{"formula": "dissociative attachment process e + BBrI2 → Br⁻ + BI2 in the gas phase", "xc": "ωB97M-V//ωB97X-D3(BJ)", "remark": "not checked against measurements", "minimum energy thermochemically required for the reaction at 0 K [eV]": 0.96}
{"formula": "reaction CrO2(NH2)2(g) + e⁻ → CrO2(NH2)(g) + NH2⁺(g) + 2e⁻", "xc": "PBE0-D3(BJ)//ωB97X-D3(BJ)", "remark": "not checked against measurements; the double hybrid and the other functionals disagree; a structure keeps a stray imaginary mode", "minimum energy thermochemically required for the reaction at 0 K [eV]": 13.67}
{"formula": "the gas-phase dissociative electron attachment e⁻ + Ta(iPr)Cl4 → Ta(iPr)Cl3⁻ + Cl", "xc": "B2GP-PLYP-D3(BJ)//ωB97X-D3(BJ)", "remark": "not checked against measurements", "minimum energy thermochemically required for the reaction at 0 K [eV]": 2.66}
{"formula": "the gas-phase dissociative ionization e⁻ + SiF3(dmp) → SiF2(dmp)⁺ + F + 2 e⁻", "case": "dmp: 3-dimethylaminopropyl", "xc": "r²SCAN-D4//ωB97X-D3(BJ)", "remark": "not checked against measurements", "minimum energy thermochemically required for the reaction at 0 K [eV]": 11.28}
{"formula": "the gas-phase dissociative ionization e⁻ + BH2(OiPr) → BH2⁺ + OiPr + 2 e⁻", "xc": "PBE0-D3(BJ)//ωB97X-D3(BJ)", "remark": "not checked against measurements", "minimum energy thermochemically required for the reaction at 0 K [eV]": 14.30}
{"formula": "dissociative attachment process e + SiI3 → I⁻ + SiI2 in the gas phase", "xc": "CCSD(T)//ωB97X-D3(BJ)", "remark": "not checked against measurements", "minimum energy thermochemically required for the reaction at 0 K [eV]": -1.48}
{"formula": "the gas-phase dissociative electron attachment e⁻ + AlF2I → AlFI + F⁻", "xc": "B2GP-PLYP-D3(BJ)//ωB97X-D3(BJ)", "remark": "not checked against measurements", "minimum energy thermochemically required for the reaction at 0 K [eV]": 3.14}
{"formula": "gas-phase dissociative ionization e⁻ + InMe2(dmp) → InMe2 + dmp⁺ (rearranged) + 2 e⁻", "case": "dmp: 3-dimethylaminopropyl", "xc": "r²SCAN-D4//ωB97X-D3(BJ)", "remark": "not checked against measurements", "minimum energy thermochemically required for the reaction at 0 K [eV]": 8.07}
{"formula": "dissociative attachment process e + AgCl(NH3) → Cl⁻ + Ag(NH3) in the gas phase", "xc": "B2GP-PLYP-D3(BJ)//ωB97X-D3(BJ)", "remark": "not checked against measurements", "minimum energy thermochemically required for the reaction at 0 K [eV]": 0.64}
{"formula": "the gas-phase dissociative ionization e⁻ + SbPhCl2 → SbCl2⁺ + Ph + 2 e⁻", "xc": "r²SCAN-D4//ωB97X-D3(BJ)", "remark": "not checked against measurements", "minimum energy thermochemically required for the reaction at 0 K [eV]": 11.01}
{"formula": "the gas-phase dissociative ionization e⁻ + Al(SiH3)Cl → AlCl + SiH3⁺ + 2 e⁻", "xc": "CCSD(T)//ωB97X-D3(BJ)", "remark": "not checked against measurements", "minimum energy thermochemically required for the reaction at 0 K [eV]": 9.07}
{"formula": "the gas-phase dissociative ionization e⁻ + In(C5Me5)Me2 → In(C5Me5)Me⁺ + CH3 + 2 e⁻", "xc": "r²SCAN-D4//ωB97X-D3(BJ)", "remark": "not checked against measurements", "minimum energy thermochemically required for the reaction at 0 K [eV]": 7.70}
{"formula": "gas-phase dissociative ionization e⁻ + ZnCl2(NHMe2) → ZnCl(NHMe2) + Cl⁺ + 2 e⁻", "xc": "B2GP-PLYP-D3(BJ)//ωB97X-D3(BJ)", "remark": "not checked against measurements", "minimum energy thermochemically required for the reaction at 0 K [eV]": 17.52}
{"formula": "gas-phase dissociative ionization e⁻ + Mg(OH)(OEt) → Mg(OH)⁺ + OEt + 2 e⁻", "xc": "ωB97M-V//ωB97X-D3(BJ)", "remark": "not checked against measurements; a structure keeps a stray imaginary mode", "minimum energy thermochemically required for the reaction at 0 K [eV]": 11.36}
{"formula": "the gas-phase dissociative ionization e⁻ + Nb(SH)4 → Nb(SH)3 + SH⁺ + 2 e⁻", "xc": "PBE0-D3(BJ)//ωB97X-D3(BJ)", "remark": "not checked against measurements", "minimum energy thermochemically required for the reaction at 0 K [eV]": 13.84}
{"formula": "gas-phase ion-pair formation e⁻ + Rh(NMe2)2 → Rh(NMe2)⁺ + NMe2⁻ + e⁻", "xc": "B2GP-PLYP-D3(BJ)//ωB97X-D3(BJ)", "remark": "not checked against measurements; a ground state's spin is unsure", "minimum energy thermochemically required for the reaction at 0 K [eV]": 9.19}
{"formula": "gas-phase EI fragmentation MoH5 + e⁻ → [MoH4]⁺ (rearrangement ion) + H + 2e⁻", "xc": "CCSD(T)//ωB97X-D3(BJ)", "remark": "not checked against measurements", "minimum energy thermochemically required for the reaction at 0 K [eV]": 10.06}
{"formula": "gas-phase dissociative ionization e⁻ + EtOH → CH2OH + CH3⁺ + 2 e⁻", "case": "parent molecule: ethanol", "xc": "ωB97M-V//ωB97X-D3(BJ)", "minimum energy thermochemically required for the reaction at 0 K [eV]": 13.41}
{"formula": "the gas-phase dissociative ionization e⁻ + ZnFCl → ZnF⁺ + Cl + 2 e⁻", "xc": "r²SCAN-D4//ωB97X-D3(BJ)", "remark": "not checked against measurements", "minimum energy thermochemically required for the reaction at 0 K [eV]": 14.01}
{"formula": "the gas-phase dissociative electron attachment e⁻ + LuOF → LuO + F⁻", "xc": "PBE0-D3(BJ)//ωB97X-D3(BJ)", "remark": "not checked against measurements", "minimum energy thermochemically required for the reaction at 0 K [eV]": 2.32}
{"formula": "gas-phase dissociative ionization e⁻ + RuCpH → RuH + Cp⁺ + 2 e⁻", "xc": "CCSD(T)//ωB97X-D3(BJ)", "remark": "not checked against measurements; some of this molecule's thresholds have a large triples correction", "minimum energy thermochemically required for the reaction at 0 K [eV]": 12.47}
{"formula": "gas-phase dissociative ionization e⁻ + Sb(vinyl)Cl2 → SbCl2 + C2H3⁺ + 2 e⁻", "xc": "B2GP-PLYP-D3(BJ)//ωB97X-D3(BJ)", "remark": "not checked against measurements", "minimum energy thermochemically required for the reaction at 0 K [eV]": 11.41}
{"formula": "the gas-phase dissociative ionization e⁻ + NbOBr2 → NbOBr⁺ + Br + 2 e⁻", "xc": "CCSD(T)//ωB97X-D3(BJ)", "remark": "not checked against measurements; some of this molecule's thresholds have a large triples correction", "minimum energy thermochemically required for the reaction at 0 K [eV]": 11.99}
{"formula": "the gas-phase ion-pair formation e⁻ + Mg(OH) → Mg⁺ + OH⁻ + e⁻", "xc": "PBE0-D3(BJ)//ωB97X-D3(BJ)", "remark": "not checked against measurements", "minimum energy thermochemically required for the reaction at 0 K [eV]": 9.00}
{"formula": "electron-impact production of Cl⁺ from gaseous CuCl with neutral Cu and 2 free electrons in the final state", "xc": "r²SCAN-D4//ωB97X-D3(BJ)", "remark": "not checked against measurements", "minimum energy thermochemically required for the reaction at 0 K [eV]": 16.79}
{"formula": "gas-phase dissociative ionization e⁻ + Cr(acac)2 → Cr(acac)⁺ + acac + 2 e⁻", "case": "acac: acetylacetonato", "xc": "B2GP-PLYP-D3(BJ)//ωB97X-D3(BJ)", "remark": "not checked against measurements", "minimum energy thermochemically required for the reaction at 0 K [eV]": 11.11}
{"formula": "the gas-phase dissociative ionization e⁻ + SnO2 → SnO⁺ + O + 2 e⁻", "xc": "B2GP-PLYP-D3(BJ)//ωB97X-D3(BJ)", "remark": "not checked against measurements", "minimum energy thermochemically required for the reaction at 0 K [eV]": 12.11}
{"formula": "gas-phase dissociative ionization e⁻ + SiEtF2 → SiEtF⁺ + F + 2 e⁻", "xc": "CCSD(T)//ωB97X-D3(BJ)", "remark": "not checked against measurements", "minimum energy thermochemically required for the reaction at 0 K [eV]": 13.79}
{"formula": "gas-phase dissociative electron attachment e⁻ + TiCpCl3 → TiCl3 + Cp⁻", "xc": "r²SCAN-D4//ωB97X-D3(BJ)", "remark": "not checked against measurements", "minimum energy thermochemically required for the reaction at 0 K [eV]": 1.52}
{"formula": "the gas-phase ion-pair formation e⁻ + Ge(vinyl)4 → Ge(vinyl)3⁺ + C2H3⁻ + e⁻", "xc": "ωB97M-V//ωB97X-D3(BJ)", "remark": "not checked against measurements", "minimum energy thermochemically required for the reaction at 0 K [eV]": 9.04}
{"formula": "the gas-phase ion-pair formation e⁻ + Y(vinyl)Cl2 → YCl2⁺ + C2H3⁻ + e⁻", "xc": "r²SCAN-D4//ωB97X-D3(BJ)", "remark": "not checked against measurements", "minimum energy thermochemically required for the reaction at 0 K [eV]": 9.40}
{"formula": "gas-phase ion-pair dissociation e⁻ + YCl2 → YCl⁺ + Cl⁻ + e⁻", "xc": "CCSD(T)//ωB97X-D3(BJ)", "remark": "not checked against measurements", "minimum energy thermochemically required for the reaction at 0 K [eV]": 7.93}